Simulation summary

When Ni₃AuAg₂ (P-3m1) is calculated with MACE-MPA-0 (machine-learned potential), the elastic constant C11 is 216.5 GPa, the elastic constant C12 is 98.80 GPa, the elastic constant C13 is 65.13 GPa, the elastic constant C33 is 251.3 GPa and the elastic constant C44 is 26.48 GPa.